Calculated properties

| Crystal | Symmetry | Case | Theory | CBM depth below vacuum [eV] |
|---|---|---|---|---|
| In2NP | P3m1, #156 | (11-20)-oriented surface, 9.5 Å film | PBEsol | 4.74 |